DFT results

A neutral S vacancy (site 3 of 4) in ZrTi2SnS8 (P2/m) (24-atom cell, from the pure elements) was studied in r²SCAN+D3(BJ)-ATM, where its energy of formation equals 2.12 eV.

A neutral strontium interstitial (Sr_{i}) in NiSr2H5 (#107) (32-atom supercell, referenced to the pure elements) was studied in DFT (PBEsol), where its energy of formation equals 2.04 eV.

A neutral germanium vacancy defect (Vac_{Ge}) in Rh3La2Ge (#166) (24-atom supercell, referenced to the pure elements) was studied in DFT (PBEsol), where its energy of formation equals 3.10 eV.

Within r2SCAN meta-GGA, neutral aluminum on the phosphorus site (Al_{P}) in lacroixite (AlNaPO4F) (48-atom supercell, referenced to the pure elements) is found to have an energy of formation of 4.68 eV.

A neutral Te vacancy (site 1 of 2) in HgZnTe2 (Pna21) (32-atom cell, from the pure elements) was studied in HSE06 hybrid DFT (remark: doubtful: it includes the strain energy of another functional's geometry), where its energy of formation equals 1.93 eV.

Within r2SCAN meta-GGA, a neutral bromine vacancy defect (Vac_{Br}) (next to 3 Fe) in FeMnBr4 (#166) (24-atom supercell, referenced to the pure elements) (remark: doubtful: it includes the strain energy of another functional's geometry) is found to have an energy of formation of 1.96 eV.

Within PET-MAD-S 1.6 (machine-learned potential), a neutral Si vacancy (next to 2 Si) in La3PtSi3 (P-1) (28-atom cell, from the pure elements) is found to have an energy of formation of 1.93 eV.

A neutral germanium vacancy defect (Vac_{Ge}) (next to 2 Ge and 2 Sn) in SnGe3 (#25) (32-atom simulation cell, Sn-rich chemical potentials) was studied in r2SCAN meta-GGA, where its energy of formation equals 1.74 eV.